Q: What does LAK on r2SCAN geometries give for a Ga atom (bonded to 4 O; 3.35 Å from the defect) at interstitial H (charge +1; as a hydroxyl; nearest metals Ga at 2.4 Å, Zn at 2.5 Å, Zn at 2.7 Å, Zn at 2.7 Å and Zn at 3.2 Å) in low-density amorphous InGaZnO₄ (4.75 g/cm³) (remark: such values missed their lab check; a learned potential made the glass)?
A: The ⁷¹Ga QCC (C_Q) is 27.7 MHz.